First-principles data

## Al-doped 3C-SiC (10^18.05 cm⁻³) grown at 1400 °C with an anion share of 1
VASP (PBEsol with hybrid band edges) results
remark: in holes, at the solubility limit
log10 of the doping limit per cm³: 18.85

## GaAs:Be ([Be] = 10^20.5 cm⁻³, growth temperature 900 °C, anion share 0.7)
Our DFT code (r2SCAN) results
remark: in holes, at the solubility limit
log10 of the doping limit per cm³: 20.64

## WSe2-based alloy (WS2 fraction: 30%, dopant: Ta, doping level: 10^19.7/cm³, growth temp.: 600 °C, anion share: 0.7)
VASP (PBEsol with hybrid band edges) results
remark: in holes, at the solubility limit
log10 of the doping limit per cm³: 19.74

## 4H-SiC crystal grown in hydrogen (10^−1 bar, 2000 °C, anion share 0.5) with Al incorporated at 10^20 cm⁻³ and then heat-treated at 1200 °C
HSE06 defect energies in mass action results
remark: hydrogen from H2 or its compound with the anion, whichever gives it the lower chemical potential; in holes, at the solubility limit
log10 of the doping limit per cm³: 18.90

## niobium-doped WSe2 containing 20 mol% MoSe2, with a dopant concentration of 10^19.5 cm⁻³, after growth in 10^−4 bar of hydrogen at 900 °C and anion share 0.75 followed by annealing at 550 °C
VASP (PBEsol with hybrid band edges) results
remark: in holes, at the solubility limit
log10 of the doping limit per cm³: 20.65

## SnS:Na ([Na] = 10^19.55 cm⁻³, growth temperature 550 °C, anion share 1)
HSE (33% exact exchange) defect energies in mass action results
remark: in holes, at the solubility limit
log10 of the doping limit per cm³: 19.91

## Ge:Ga ([Ga] = 10^20.17 cm⁻³) grown at 900 °C
VASP (PBEsol with hybrid band edges) results
remark: in holes, at the solubility limit
log10 of the doping limit per cm³: 20.67

## BAs, doped with 10^18.9 cm⁻³ Si, grown at 825 °C with anion share 0 and 10^0 bar of hydrogen, annealed at 600 °C
HSE06 (33% exact exchange in cubic BN) defect energies in mass action results
remark: in holes, at the solubility limit
log10 of the doping limit per cm³: 18.35

## Si, doped with 10^17 cm⁻³ Ga, grown at 1200 °C
VASP (PBEsol) results
remark: in holes, at the solubility limit
log10 of the doping limit per cm³: 20.35

## diamond (C) containing 10^19 B atoms/cm³ after growth at 800 °C
VASP (PBEsol) results
remark: in holes, at the solubility limit
log10 of the doping limit per cm³: 17.09

## sodium-doped SnSe with a dopant concentration of 10^18.9 cm⁻³, grown at 400 °C with anion share 1 and a hydrogen partial pressure of 10^−3 bar
VASP (PBEsol with hybrid band edges) results
remark: in holes, at the solubility limit
log10 of the doping limit per cm³: 19.78

## BP:Be ([Be] = 10^19.1 cm⁻³, growth temperature 1100 °C, anion share 0.45)
HSE06 (33% exact exchange in cubic BN) defect energies in mass action results
remark: in holes, at the solubility limit
log10 of the doping limit per cm³: 18.55

## GaAs doped to 10^18.1 cm⁻³ with zinc, grown at 1000 °C in 10^−2 bar of hydrogen with the anion chemical potential a fraction 0 of the way from the anion-poor to the anion-rich limit, and subsequently annealed at 500 °C
VASP (PBEsol with hybrid band edges) results
remark: in holes, at the solubility limit
log10 of the doping limit per cm³: 19.62

## GaSe:Cd ([Cd] = 10^17.4 cm⁻³, growth temperature 750 °C, anion share 1)
VASP (PBEsol) results
remark: in holes, at the solubility limit
log10 of the doping limit per cm³: 17.78

## GaSb-based alloy (AlSb fraction: 10%, dopant: Zn, doping level: 10^18.5/cm³, growth temp.: 525 °C, anion share: 0.2)
VASP (PBEsol with hybrid band edges) results
remark: in holes, at the solubility limit
log10 of the doping limit per cm³: 19.91

## sodium-doped SnO with a dopant concentration of 10^19.8 cm⁻³, grown at 400 °C with anion share 1 and a hydrogen partial pressure of 10^−3 bar
VASP (PBEsol with hybrid band edges) results
remark: hydrogen from H2 or its compound with the anion, whichever gives it the lower chemical potential; in holes, at the solubility limit
log10 of the doping limit per cm³: 18.15